Calculated properties

## gas-phase ligand exchange Ir(Me-amd)(CO)2 + SiH2Cl2 → IrCl(CO)2 + SiH2ClN(C(CH3)(NCH3))(CH3), Me-amd: N,N'-dimethylacetamidinate
transition-state theory with Eckart tunneling on ωB97M-V//ωB97X-D3(BJ) results
remark: not checked against measurements
log10 P_rxn (per collision, T = 100 °C, high-pressure limit): -12.5
log10 P_rxn (per collision, T = 200 °C, high-pressure limit): -11.4
log10 P_rxn (per collision, T = 300 °C, high-pressure limit): -10.6
log10 P_rxn (per collision, T = 400 °C, high-pressure limit): -10.0

## bare TiN(100) surface, Si atom (in CH3Cl2Si; bonded to C and 2 Cl, and to Ti of the surface) of reacted SiMeCl3 (split into CH3Cl2Si (on Ti) and Cl (on Ti)), θ = 0.86 nm⁻²
r2SCAN ΔSCF on r2SCAN+rVV10 geometries results
remark: its lab check passed, but had no case like this; other products may be lower
Si 2p3/2 BE (vs. E_F, one-point calibration to experiment): 101.22 eV